Simulation summary

Q: What does DFT-r2SCAN give for MgHfZr4N6(201) [C2/m]?
A: The workfunction is 2.26 eV.

Task: estimate the DFT-r2SCAN result for Ac2SnO(132) [Cmcm].
Answer: workfunction 2.67 eV

Q: What does DFT-r2SCAN give for TiTaOs2(331) [Fm-3m]?
A: The workfunction is 4.24 eV.

Q: What does DFT-r2SCAN give for Ca2Sc2InO2(110) [I4/mmm]?
A: The workfunction is 2.65 eV.

Q: What does DFT-r2SCAN give for LiCuAl2(110) [Fm-3m]?
A: The workfunction is 3.30 eV.

Q: What does r2SCAN+rVV10 give for CaMgCu2P2(01-12) [P-3m1]?
A: The workfunction is 3.61 eV.

Q: What does DFT-r2SCAN give for Ba2Ag2O5(101) [Pbam]?
A: The workfunction is 5.15 eV.

Task: estimate the DFT-r2SCAN result for Ge2Nb7N6(0001) [P-6m2].
Answer: workfunction 5.61 eV

Task: estimate the DFT-r2SCAN result for ScMgPt2(211) [Fm-3m].
Answer: workfunction 3.71 eV

Task: estimate the DFT-r2SCAN result for LaEuN3(100) [Cmcm].
Answer: workfunction 2.33 eV

Q: What does DFT-r2SCAN give for Ir5Pd2(0001) [R-3m]?
A: The workfunction is 4.95 eV.

Q: What does DFT-r2SCAN give for MnTi3Te6(11-26) [R-3]?
A: The workfunction is 4.75 eV.

Task: estimate the DFT-r2SCAN result for MnFe6Co4Al(100) [P4/nmm].
Answer: workfunction 4.81 eV

Task: estimate the DFT-r2SCAN result for the (130) surface of LaTi3NbN5 [Cmc21].
Answer: workfunction 2.63 eV

Q: What does DFT-r2SCAN give for YAu3(111) [Cmcm]?
A: The workfunction is 3.86 eV.

Task: estimate the DFT-r2SCAN result for the (123) surface of Tm3Pd3Ga8 [Immm].
Answer: workfunction 4.25 eV